DFT results

[DFT-HSE06] ZrMoN₂ (P31m), neutral Mo vacancy defect (6-fold site), periodic cell with 36 atoms: theoretical E_LUMO − E_HOMO = 0.000 eV
[GAM] (110)-oriented CoPt₂ surface (I4/mmm), 3.8 Å thick film: net magnetization = 1.04 μB per atom